Calculated properties

## reduced-density amorphous InGaZnO₄ (ρ = 5.53 g cm⁻³), In atom (bonded to 5 O; 3.04 Å from the defect) at an O vacancy (charge 0; the missing O was bonded to 3 In and 1 Ga; nearest metals In at 2.2 Å, Ga at 2.2 Å, In at 2.4 Å, In at 2.8 Å and In at 3.0 Å)
LAK on r2SCAN geometries results
remark: such values missed their lab check, which had only other elements; a learned potential made the glass; the sign means little, as η is near 1
C_Q(¹¹⁵In): 74 MHz

## amorphous In-Ga-Zn-O (In:Ga:Zn = 3:1:2), In atom (bonded to 5 O and 1 H; to 5 O without the defect; 2.06 Å from the defect) at interstitial H (charge -1; as H on metal; nearest metals In at 1.8 Å, In at 2.1 Å, Zn at 2.6 Å, Ga at 3.1 Å and In at 3.2 Å)
LAK on r2SCAN geometries results
remark: such values missed their lab check, which had only other elements; a learned potential made the glass; usually not the lowest form at this charge
C_Q(¹¹⁵In): 209 MHz